Calculated properties

PBE+D3(BJ) gives TiMoS2Te2 in P-6m2, hexagonal (-0.75% equibiaxial strain in (0001)) a net magnetic moment μ of 0.04 μB/atom.
LDA predicts that PdPt2Ni9 in Cmmm has a net magnetic moment μ of 0.56 μB/atom.
GGA-PBE predicts that Co7Cu3 in P3m1, trigonal has a net magnetic moment μ of 1.15 μB/atom.
LDA gives Ti2NbVO8 in Pmmm, orthorhombic (+2% equibiaxial strain in (100)) a net magnetic moment μ of 0.13 μB/atom.
GGA-PBEsol predicts that FePtNi2 in R-3m, rhombohedral (under uniaxial strain of +1% in the [0001] direction, other dimensions fixed) has a net magnetic moment μ of 1.06 μB/atom.
GGA-PBEsol predicts that PdRuCo8 in P2/m (-2% biaxial strain in the (010) plane) has a net magnetic moment μ of 1.28 μB/atom.
r²SCAN gives TiVO4 in I-4m2, tetragonal ([110]–[001] shear strain: +6.75%) a net magnetic moment μ of 0.17 μB/atom.
HSE predicts that Ba3ZrOsO7 in I4mm, tetragonal has a net magnetic moment μ of 0.17 μB/atom.